First-principles data

Within B3LYP-D4/C-PCM with 12 explicit outer waters, [Y(SO4)(H2O)7]⁺(aq) (square antiprismatic, singlet, ligand bound by 1 sulfuryl O; ligand, in any protonation state: sulfate) is found to have a mean bond length from Y to the ligand's sulfuryl O of 2.278 Å, a mean bond length ⟨Y–O_w⟩ of 2.435 angstrom, a H-bond count with outer waters (solute as donor) of 11 and a H-bond count with outer waters (solute as acceptor) of 10.